First-principles data

- amorphous 1:4:1 indium-gallium-zinc oxide, O atom (bonded to 1 In and 2 Ga; 3.39 Å from the defect) at an O vacancy holding one H (charge -1; as H on metal; the missing O was bonded to 1 In, 2 Ga and 1 Zn; nearest metals Ga at 1.7 Å, Zn at 2.1 Å, In at 2.3 Å, Ga at 2.6 Å and Ga at 3.4 Å): LAK on r²SCAN geometries (remark: such values missed their lab check; a learned potential made the glass; metals trap two of the electrons, and in HSE06 such forms are almost never as stable as charge +1; includes a lasting rearrangement of the glass) ¹⁷O QCC (C_Q) 4.83 MHz
- non-crystalline In-Ga oxide of metal composition In:Ga = 1:2, O atom (bonded to 1 In and 2 Ga; 2.95 Å from the defect) at interstitial H (charge -1; as H on metal; nearest metals Ga at 1.5 Å, Ga at 1.9 Å, Ga at 2.8 Å, In at 3.0 Å and Ga at 3.1 Å): LAK on r²SCAN geometries (remark: such values missed their lab check; a learned potential made the glass; usually not the lowest form at this charge) ¹⁷O QCC (C_Q) 5.09 MHz
- amorphous 3:2:1 indium-gallium-zinc oxide, O atom (bonded to 2 In and 2 Ga; 3.90 Å from the defect) at an O vacancy (charge 0; the missing O was bonded to 3 In; nearest metals In at 1.9 Å, In at 1.9 Å, In at 2.5 Å, In at 3.0 Å and Ga at 3.4 Å): LAK on r²SCAN geometries (remark: such values missed their lab check; a learned potential made the glass) ¹⁷O QCC (C_Q) 2.34 MHz
- non-crystalline Ga-Zn oxide of metal composition Ga:Zn = 1:5, O atom (bonded to 4 Zn; to 5 Zn without the defect; 2.54 Å from the defect) at an O vacancy (charge +2; the missing O was bonded to 1 Ga and 2 Zn; nearest metals Ga at 2.4 Å, Zn at 2.7 Å, Zn at 2.7 Å, Zn at 2.7 Å and Zn at 2.8 Å): LAK on r²SCAN geometries (remark: such values missed their lab check; a learned potential made the glass) ¹⁷O QCC (C_Q) -2.16 MHz